DFT results

monoclinic HfO2, barium-fluorine pair (Ba_{Hf}–F_{O}), S = 1/2 center of charge 0 and roughly C1 symmetry, on the O site coordinated by 3 Hf at 2.08 Å on average | r²SCAN on HSE06 geometries (remark: this charge is never the stable one) | total barium spin population: 0.02 electrons | total fluorine spin population: 0.00 electrons | total hafnium spin population: -0.03 electrons | total oxygen spin population: 1.00 electrons